Computed values

Si(100)-(2×1):Cl with Cl–Si–Si–Cl dimers, I atom (in I3Ti; bonded to Ti; one of 3 alike) of reacted TiI4 (split into ClI3Ti (with Cl from the slab, with no bond to the surface) and I (on Si)), θ = 0.85 nm⁻² by r2SCAN on r2SCAN+rVV10 geometries (remark: other products may be lower) => Bader charge of I (ground state) -0.40 e
amorphous multicomponent oxide with In, Ga and Zn cations in a mole ratio of 3:1:1, O atom (bonded to 3 In and 1 Ga at 2.00 to 2.31 Å), defect-free, melt-quenched sample 6 by r2SCAN with semicore states (remark: such values missed their lab check; a learned potential made the glass) => quadrupole coupling C_Q of ¹⁷O 2.83 MHz
SiCl adlayer on the Si/Ti-terminated Ti5Si3(0001) surface, cell cross-section 1.44 nm^2 by r2SCAN+rVV10//rev-vdW-DF2 (remark: not checked against measurements; run without spin, with rev-vdW-DF2's change with spin added) => mean formation energy per adsorbate (8.3 per nm², against SiH4(g), HCl(g) and H2(g)) -1.37 eV, mean formation energy per adsorbate (10.4 per nm², against SiH4(g), HCl(g) and H2(g)) -1.20 eV
surface reaction SiH3Cl* → SiH2Cl* + H* on silicon-terminated NiSi2(111) precovered with 1.7 PF3/nm², cell cross-section 1.15 nm^2 by harmonic transition-state theory on RPBE//rev-vdW-DF2 => log10 of the reaction probability per collision from the gas (300 °C, if the layer doesn't block it) -10.9
hydroxylated m-HfO2(-111), OH_t = 2.3 nm⁻² and OH_br = 2.3 nm⁻² (t = terminal, br = bridging), reaction O-H* + SiH3(NiPr2) → O-SiH3* + HNiPr2 (first ligand exchange), periodic surface cell, 1.31 nm² by r2SCAN+rVV10 => length of the new Si-O bond in the product 1.61 Å
4H-silicon carbide, B replacing C paired with Cl replacing C, 4H polytype, charge -1, spin 1/2, on the hexagonal site of C and the quasi-cubic site of C, about C1 symmetry, nucleus: Si with 4 C at 1.88 to 1.90 Å and 1 Si at 2.65 Å, 2.65 Å from the atom with the most spin by DD-PBE0 on HSE06 geometries => net spin on the atom (in its Voronoi cell) 0.057 electrons
Ni(CH3CH(CH3)NC(CH3)NC(CH3)CH3)(ads) on NiAl(100) with outermost Al layer by rev-vdW-DF2 => Ni-N bond length within the adsorbate 1.89 Å
the reaction Si3H8* → SiH3SiH2* + SiH3* on Si-terminated CoSi2(111) precovered with 3.4 (EtCp) per nm², 1.49 nm² cell by optB88-vdW//rev-vdW-DF2 (remark: the same calculation in rev-vdW-DF2 missed its lab check on clean surfaces' barriers; the layer has a lower arrangement that the search missed; only an estimate, as no saddle converged; the clean surface's cell may differ in width; it binds differently on the clean surface) => energy of the transition state less that on the clean surface, both relative to the gas 2.18 eV
beta-gallium(III) oxide, Al replacing Ga paired with Li replacing Ga, charge -2, on the Ga site with 6 O at 1.94 to 2.07 Å, atom: O with 1 Ga at 1.79 Å, 1 Al at 1.80 Å and 1 Li at 2.03 Å, 1.8 Å from the defect by PBEsol ΔSCF on r2SCAN geometries (remark: such values missed their lab check) => core-level O 1s binding-energy shift (relative to the same site in the perfect crystal) -1.67 eV, core-level O 1s binding-energy shift (relative to the mean over O's sites in the perfect crystal) -1.89 eV
C (carbon) (Fd-3m, #227), substitutional Mg atom paired with a substitutional S atom, lowest-energy configuration for each charge state by HSE06 hybrid DFT => transition level above the valence band top at a hydrostatic volume change of -1.5% (+1/0) 1.078 eV, transition level above the valence band top at a hydrostatic volume change of +1.5% (+1/0) 1.010 eV, transition level above the valence band top at -2% biaxial strain in the (001) plane in the most favourable orientation (+1/0) 0.995 eV, transition level above the valence band top at +2% biaxial strain in the (001) plane in the most favourable orientation (+1/0) 0.773 eV, transition level above the valence band top at -1% strain under uniaxial stress along [110] in the most favourable orientation (+1/0) 1.041 eV, transition level above the valence band top at +1% strain under uniaxial stress along [110] in the most favourable orientation (+1/0) 0.984 eV
wurtzite GaN (0001) film sandwiched between short-circuited MoO2-terminated SrMoO3(001) electrodes, 8-cation-layer film, SrMoO3 (cubic perovskite) strained to the film lattice, abrupt monodomain model by RPBE on r2SCAN+rVV10 geometries (remark: not checked against measurements; a band edge is near the Fermi level in r2SCAN+rVV10, so carriers may spill into the film) => out-of-plane electric field in the film (negative if it opposes the polarization) -6.2 MV/cm
the reaction N2H4* → 2 NH2* on Ru(10-15) precovered with 1.8 (Cp) per nm², 1.69 nm² cell by optB88-vdW//rev-vdW-DF2 (remark: the same calculation in rev-vdW-DF2 missed its lab check on clean surfaces' barriers) => activation barrier from the adsorbed reactant 0.19 eV, reverse activation barrier from the separately adsorbed products 2.63 eV
Al(CH3)2Cl adsorbed on Al-terminated RuAl(100) precovered with 1.9 dmbd per nm², 1.61 nm² cell, dmbd: 2,3-dimethylbutadiene by rev-vdW-DF2 (remark: this method missed its lab check on clean surfaces; the clean surface's cell may differ in width) => change in adsorption energy from the clean surface (positive if weaker) 0.18 eV
reaction Rh(acac)(cod)* + O* → Rh(cod)* + CH3C(O)2CHC(CH3)O* on Rh(211), acac: acetylacetonate, cod: 1,5-cyclooctadiene by rev-vdW-DF2 (remark: this method puts whole depositions too far uphill) => reaction energy (each species adsorbed separately) 0.06 eV
F on O's site in amorphous Ga-Zn oxide (Ga:Zn = 1:1), mean over sites by HSE06 (relaxed in HSE06) (remark: a learned potential made the glass; not checked against measurements) => reaction energy of filling the O vacancy (negative if favourable) (from ½F2, charge 0 when empty and +1 when filled, Fermi level at the conduction band minimum) -3.80 eV, reaction energy of filling the O vacancy (negative if favourable) (from ½F2, charge +2 when empty and +1 when filled, Fermi level at the conduction band minimum) -5.11 eV
amorphous indium-gallium oxide (1:1 In:Ga), O atom (bonded to 1 In and 2 Ga; to 2 In and 2 Ga without the defect; 2.55 Å from the defect) at an O vacancy holding one H (charge +1; as H on metal; the missing O was bonded to 3 In and 1 Ga; nearest metals In at 2.0 Å, In at 2.1 Å, Ga at 2.4 Å, In at 2.6 Å and In at 3.8 Å) by HSE06 on r2SCAN geometries (remark: such values missed their lab check; a learned potential made the glass) => quadrupole coupling C_Q of ¹⁷O -3.69 MHz